Simulation summary

Q: What does revPBE give for the (001) surface of Pt2Mo-type VNi2 (space group Immm) (7.5 Å film)?
A: The calculated energy gap is 0.0 eV.